H-covered 4H-SiC(000-1) with bilayer steps, reaction H* + H* → H2(g) (recombinative desorption) at an atom of a step's edge and a top atom bonded to it (Si-H and C-H), 2.62 nm² cell; rev-vdW-DF2//r2SCAN+rVV10 (remark: r2SCAN+rVV10 missed its lab check on barriers); activation barrier: 3.31 eV; reverse barrier (from the adsorbed products): 0.63 eV
methylated a-SiO2 (SiOCH model) with 2.8 Si-CH3 and 1.4 OH per nm², reaction O-H* + Mo(C6H6)2 → O-Mo(C6H6)(C6H6·H)*, lateral cell area: 1.45 nm²; r2SCAN+rVV10 (remark: this method missed its lab check on barriers; a lower path may exist; one patch of a glass that a learned potential made; the slab may have a lower form); activation barrier (from the adsorbed state): 1.46 eV
(110)-oriented silicon in which every top surface atom carries one F atom, etch step (*Si)(*SiF)2SiF + H2O(g) → (*Si)(*SiF)SiF(OH) + *SiHF (H2O breaking the Si-Si chain bond), periodic slab with a lateral area of 1.25 nm²; rev-vdW-DF2//r2SCAN+rVV10 (remark: r2SCAN+rVV10 missed its lab check on barriers); activation barrier (from the adsorbed state): 2.74 eV; transition-state energy (relative to the separated reactants): 2.38 eV; reverse barrier: 2.44 eV
Cl-terminated Si(001)-(2×1), reaction H(g) + Cl* → HCl(g) (abstraction by a radical) at a surface Ge atom next to Si, 2.36 nm² slab cell; rev-vdW-DF2//r2SCAN+rVV10 (remark: r2SCAN+rVV10 missed its lab check on barriers); activation barrier (from the adsorbed state): 0.02 eV; transition-state energy (relative to the separated reactants): -0.05 eV; reverse barrier (from the adsorbed products): 1.11 eV; overall barrier (largest rise from any state to a later one, desorption included): 0.13 eV
non-crystalline HfO2 with 6.7 surface OH groups per square nanometer, reaction C2H5S* → C2H4 + S* + H* at a full inhibitor layer of ethanethiol (bound by EtSH + OH* → C2H5S* + H2O; 3.3 per nm²), lateral cell area: 1.19 nm²; r2SCAN+rVV10 (remark: this method missed its lab check on layers' densities and losses; one patch of a glass that a learned potential made; the reference surface relaxed to a lower form); activation barrier: 2.08 eV; reaction energy (to the adsorbed products): 1.33 eV; reaction energy (to the separated products): 1.74 eV; desorption energy of the gaseous product: 0.41 eV
bare W(110), reaction HfCp(NMe2)3 → C11H22HfN3* + H* (by C-H scission; HfCp(NMe2)3 = (cyclopentadienyl)tris(dimethylamido)hafnium), 1.13 nm² cell; r2SCAN+rVV10 (remark: this method missed its lab check on barriers; crowded by its periodic images; the adsorbed molecule has a nearly broken bond); activation barrier (from the adsorbed state): 0.95 eV
fluorine-passivated wurtzite ZnO(10-10) with 11.9 fluorine atoms per nm², ligand transfer F* + SOCl2 → Cl* + SOFCl, which hands Cl to a top Zn atom (originally bonded to 4 F and 1 O), lateral cell area of 1.34 nm²; rev-vdW-DF2//r2SCAN+rVV10 (remark: r2SCAN+rVV10 missed its lab check on barriers; the surface is metastable, as it has a lower form); activation barrier (from the adsorbed state): 0.61 eV; transition-state energy (relative to the separated reactants): 0.29 eV; reverse barrier (from the adsorbed products): 0.28 eV
a-Si3N4 with an areal density of 4.3 per nm² for NH2 and 4.3 per nm² for NH, reaction N-H* + HfCpCl3 → N-HfCl3* + CpH (HfCpCl3 = trichloro(cyclopentadienyl)hafnium), lateral cell area: 1.16 nm²; HSE06-D3(BJ)//r2SCAN+rVV10 (remark: r2SCAN+rVV10 missed its lab check on barriers; its edge-sharing tetrahedra may be unusually reactive; one patch of a glass that a learned potential made; the slab has a lower form); activation barrier (from the adsorbed state): 1.82 eV; transition-state energy (relative to the separated reactants): 0.11 eV
Ge(100)-(2×1) with H-Ge-Ge-H surface dimers (one H per dimer atom), reaction Ge-H* + SiH3Cl → Ge-Cl* + SiH4, lateral cell area: 1.28 nm²; HSE06-D3(BJ)//r2SCAN+rVV10 (remark: r2SCAN+rVV10 missed its lab check on barriers; a lower path may exist); activation barrier (from the adsorbed state): 1.62 eV; transition-state energy (relative to the separated reactants): 1.22 eV
hydroxylated (0001) surface of α-Al2O3 with a bridging OH density of 15.3 nm⁻², reaction O-H* + O-AlMe2* → (O)2AlMe* + CH4 (later ligand exchange; following O-H* + AlMe3 → O-AlMe2* + CH4; the grafted Al is bonded to one O and one OH of the surface), 1.37 nm² slab cell; r2SCAN+rVV10 (remark: this method missed its lab check on barriers); activation barrier: 0.75 eV; reverse barrier (from the adsorbed products): 1.94 eV
TiN(100) surface, no adsorbates or surface termination groups, reaction Hf(NMe2)4 → Hf(NMe2)3* + NMe2* (dissociative adsorption), 1.16 nm² slab cell; RPBE//r2SCAN+rVV10 (remark: r2SCAN+rVV10 missed its lab check on barriers; crowded by its periodic images; its electronic state is in doubt); activation barrier (from the adsorbed state): 1.29 eV; transition-state energy (relative to the separated reactants): 1.97 eV; reverse barrier: 0.94 eV; overall barrier (largest rise from any state to a later one): 1.97 eV